When In on Si's site near the interface of amorphous SiO2 on amorphous InGaZnO4 (model 2) (3.0 Å into the amorphous SiO2 from interface 1, at a site bonded to 4 O) is calculated with HISS (remark: one site in one model; shallow levels aren't counted; a charge that is stable in HSE06 wasn't tried in r2SCAN), the stable charge state at the VBM of amorphous InGaZnO₄ is 1 e and the most stable charge state when EF lies at the CBM of a-InGaZnO₄ is -1 e. When the dissociation of adsorbed CH₃OH into adsorbed CH₂OH and H on CO-precovered Ir(111) (3.9 CO per nm²) (1.03 nm² cell) is calculated with harmonic transition-state theory on optB88-vdW//rev-vdW-DF2 (remark: the same calculation in rev-vdW-DF2 missed its lab check on clean surfaces' barriers), the decadic logarithm of the forward rate coefficient in s⁻¹ at 200 °C is 3.4, the decadic logarithm of the forward rate coefficient in s⁻¹ at 300 °C is 5.0, the decadic logarithm of the forward rate coefficient in s⁻¹ at 400 °C is 6.1 and the common logarithm of the rate constant of the back reaction in s⁻¹ per site, at 300 °C and unit coverages is 5.2.